Simulation summary

Cs3MgBrCl4 [I4/mcm]
functional: r2SCAN+rVV10
crystal density: 3.40 g/cc
formation energy with respect to competing phases: 20 meV per atom
energy of cohesion: 3.47 eV atom⁻¹

rock-salt ZrN
functional: r2SCAN
crystal density: 7.25 g/cc
energy of cohesion: 7.18 eV atom⁻¹
DOS at EF: 0.325 per eV per atom
measured: density 7.32 g/cm³ (cubic, 293 K), cohesive energy 7.25 eV per atom (NaCl type)

La2NiI [Pnma]
functional: r2SCAN+rVV10
crystal density: 6.46 g/cc
formation energy with respect to competing phases: 42 meV per atom
energy of cohesion: 4.47 eV atom⁻¹
DOS at EF: 0.57 per eV per atom

Ni3CdN [Pm-3m]
functional: PBE
crystal density: 8.76 g/cc
formation energy with respect to competing phases: -47 meV per atom
energy of cohesion: 4.12 eV atom⁻¹
DOS at EF: 0.60 per eV per atom

LaRuSi [P4/nmm]
functional: r2SCAN
crystal density: 6.88 g/cc
formation energy with respect to competing phases: -39 meV per atom
DOS at EF: 0.72 per eV per atom

Ag2HgBr4 [Fd-3m]
functional: r2SCAN+rVV10
crystal density: 6.18 g/cc
formation energy with respect to competing phases: 25 meV per atom
energy of cohesion: 2.31 eV atom⁻¹

PbTi2SnO6 [R-3]
functional: r2SCAN+rVV10
crystal density: 5.57 g/cc
formation energy with respect to competing phases: 47 meV per atom
energy of cohesion: 5.92 eV atom⁻¹

LiBa3N [P63/mmc]
functional: PBE
crystal density: 3.54 g/cc
formation energy with respect to competing phases: 9 meV per atom
energy of cohesion: 2.78 eV atom⁻¹
DOS at EF: 0.79 per eV per atom

ordered PdAs1.5P0.5 [R-3]
functional: r2SCAN
crystal density: 7.35 g/cc
formation energy with respect to competing phases: 38 meV per atom
energy of cohesion: 3.71 eV atom⁻¹
DOS at EF: 0.11 per eV per atom

KSn2F5 [P3]
functional: r2SCAN
crystal density: 4.17 g/cc
formation energy with respect to competing phases: 7 meV per atom
energy of cohesion: 4.07 eV atom⁻¹

CuNbF6 [C2/m]
functional: r2SCAN
crystal density: 3.78 g/cc
formation energy with respect to competing phases: 32 meV per atom
energy of cohesion: 4.77 eV atom⁻¹

LaNiSbO6 [P312]
functional: r2SCAN+rVV10
crystal density: 5.97 g/cc
formation energy with respect to competing phases: -8 meV per atom
energy of cohesion: 5.31 eV atom⁻¹

Gd3Sc3OsPd2 [P-62m]
functional: r2SCAN
crystal density: 8.17 g/cc
formation energy with respect to competing phases: 8 meV per atom
energy of cohesion: 5.04 eV atom⁻¹
DOS at EF: 0.77 per eV per atom

TlPbErO3 [Pnma]
functional: r2SCAN
crystal density: 9.70 g/cc

Tb5Ni2Pb [I4/mcm]
functional: r2SCAN
crystal density: 9.36 g/cc
formation energy with respect to competing phases: 35 meV per atom
DOS at EF: 0.90 per eV per atom

PdTl2 [I4/mcm]
functional: PBE
crystal density: 12.22 g/cc
formation energy with respect to competing phases: -4 meV per atom
energy of cohesion: 2.71 eV atom⁻¹
DOS at EF: 0.43 per eV per atom